crystal & space group & case & method & remark & result \\
\hline
TiIn$_3$ & #139 & - & r²SCAN & - & volume 21 Å³/atom \\
Mg$_4$CdZnO$_6$ & #164 & uniaxial strain ε = -2.4% along [0001] & r²SCAN & - & energy relative to the unstrained cell 5.500 meV/atom; uniaxial stress, positive in tension -7.097 GPa \\
HgZn$_5$S$_4$Se$_2$ & #156 & - & Stillinger-Weber (force field) & - & lowest optical phonon at the zone centre (negative if imaginary) 34.62 cm⁻¹ \\
Zr$_2$PtS$_6$ & #164 & uniaxial strain ε = +1% along [1$\bar{1}$00] & DFT-LDA & - & energy relative to the unstrained cell 0.922 meV/atom; uniaxial stress, positive in tension 1.486 GPa \\
Ba2ZrFeO6 & Fm-3m & - & GGA-PBEsol & doubtful & shear modulus (Hill average) 105.6 GPa; Young's modulus (Hill average) 263.8 GPa; elastic constant C11 321.4 GPa; elastic constant C12 102.7 GPa; elastic constant C44 103.1 GPa; Poisson's ratio (Hill average) 0.250 \\
NiAu & #166 & - & EAM (force field) & - & volume 14 Å³/atom \\
CaNiGa$_2$ & #63 & lattice parameters set to CaZnGa$_2$ values & WC & - & theoretical band gap 0.0 eV \\
ZrTiAg & #107 & - & DFT-LDA & without LO-TO splitting & highest zone-center phonon 257 cm-1 \\